First-principles data

SnAt2, In_Sn center in a sheet, substitution level 1/12 by HISS → ionization potential 5.42 eV
hafnium titanium oxide (Hf2TiO6) in P4_2/mnm, tetragonal, (001) slab, d_slab = 18.7 Å by DFT-PBEsol → ionization potential 4.90 eV